Computed values

At the DFT (PBEsol) level, SnTiMg₂O₆ (space group R3) shows an electron band mass of 0.79 m_0.